We ran ωB97M-V/SMD//B3LYP-D4 on the wet-etch step in which H$_{3}$PO$_{4}$ in water breaks the In-As bond of the InAs cluster model InCl$_{2}$(H$_{2}$O)-AsH$_{2}$ (1 M etchant, 3 more waters treated explicitly, bond from the metal to the incoming group forms first) (remark: this method missed its lab check; includes the metal's uptake of water; the metal may hold too few waters) and found that its ΔG of the first intermediate (bond unbroken, new non-aqua ligand on the metal) vs. separated reactants at 25 °C is -8.6 kJ/mol and its free energy at 25 °C of the second activated complex (2 hydrogen transfers) relative to the sum of the individual reactant free energies is 59.4 kJ/mol.